{"compound": "AsB", "system": "(110)-oriented film, about 14 Å thick, with N for the outermost As", "method": "GGA-PBEsol", "electron affinity χ [eV]": 4.71}
{"compound": "ordered Mg₀.₅Cd₀.₅Te", "space_group": "R3m", "system": "(112̄0) face, 9.3 Å film", "method": "HSE06@PBE", "electron affinity χ [eV]": 3.51}
{"compound": "Bi₃SbTe₆", "system": "two-dimensional structure", "method": "PBE0@PBE", "electron affinity χ [eV]": 4.07}
{"compound": "Bi2Te3", "space_group": "R-3m", "system": "sheet, 3 layers", "method": "PBE+D4", "electron affinity χ [eV]": 4.46, "experimental value": "Bi2Te3 (R-3m): electron affinity 5.2 eV"}
{"compound": "ordered Sn₀.₅Ge₀.₅O₂", "space_group": "P4̄2₁m", "system": "(100) face, 4.7 Å film", "method": "DFT-LDA", "electron affinity χ [eV]": 6.21}
{"compound": "rock-salt FNa", "system": "(001) face, 11.7 Å film", "method": "PW91", "electron affinity χ [eV]": 1.19}
{"compound": "hafnium sulfide (HfS₃)", "space_group": "P2₁/m", "system": "two-dimensional structure, 1 layer", "method": "r2SCAN+D3(BJ)", "electron affinity χ [eV]": 4.74}
{"compound": "ordered Cd₀.₅Zn₀.₅Te", "space_group": "R3m", "system": "(112̄0) face, 9.0 Å film", "method": "HSE06@PBE", "electron affinity χ [eV]": 3.55}
{"compound": "InSbTe₃", "space_group": "R3m", "system": "two-dimensional structure, 1 layer", "method": "DFT-LDA", "remark": "doubtful", "electron affinity χ [eV]": 4.58}
{"compound": "zinc-blende GaP", "space_group": "F-43m", "system": "(110) surface, 5.8 Å film", "method": "PBE+D4", "electron affinity χ [eV]": 5.02, "experimental value": "electron affinity 3.45 eV (single crystal, (110) face, cleaved surface, approximate preliminary value, photoemission)"}
{"compound": "ClCuTe₂", "space_group": "P2₁/c", "system": "two-dimensional structure, 3 layers", "method": "PBE+D3(BJ)", "electron affinity χ [eV]": 4.46}
{"compound": "3C-SiC", "space_group": "F-43m", "system": "(110) surface, 15.5 Å film, hydrogen-capped", "method": "HSE06@PBE", "electron affinity χ [eV]": 3.04}
{"compound": "Bi₂O₂S", "space_group": "I4/mmm", "system": "(101) face, 7.4 Å film", "method": "GGA-PBE", "electron affinity χ [eV]": 2.90}
{"compound": "Sc2CO", "space_group": "P-6m2", "system": "(11-20) surface, 5.7 Å film", "method": "GGA-PBEsol", "electron affinity χ [eV]": 2.65}
{"compound": "STeW", "system": "neutral S vacancy in a sheet, 36-atom cell", "method": "GGA-PBE", "remark": "doubtful", "electron affinity χ [eV]": 3.30}
{"compound": "Ga₃S₂Se", "space_group": "C2/m", "system": "two-dimensional structure, 2 layers", "method": "PBE+D3(BJ)", "electron affinity χ [eV]": 3.99}